{"formula": "hydroxylated monoclinic HfO2(001), with 7.6 bridging OH per nm², then modified (OH replaced by Br: 0.9 per nm²)", "case": "recoil ejection of HfBr from the surface, whole HfBr group kicked along the outward surface normal, 6 Hf–O bonds to the surface, group's Hf atom 2.44 Å below the topmost atom, 1.06 nm² cell, 0 K", "xc": "r2SCAN+rVV10 on r2SCAN geometries", "remark": "not checked against measurements", "energy cost of removing a neutral HfBr group with both fragment and surface held rigid [eV]": 22.28}
{"formula": "diffusion of the interstitial H along the coincidence interface of Si-terminated CoSi2(111) with Si-terminated 3C-SiC(111)", "case": "9:13 coincidence cell, rotation angle 13.9°, SiC strained by 1.5% and 1.5%", "xc": "r2SCAN", "remark": "this method missed its lab check; an idealized interface", "energy of the defect at the boundary minus that of the same defect in bulk CoSi2 [eV]": -1.14}